How well do first-principles methods describe GdCo2B2C (I4/mmm)?

Lattice constant c: measured: 10.491 Å (298 K) | calculated: DFT (PBEsol) 10.18 Å
Lattice constant a: measured: 3.549 Å (298 K); 3.548 Å (LuNi2B2C type) | calculated: DFT (PBEsol) 3.523 Å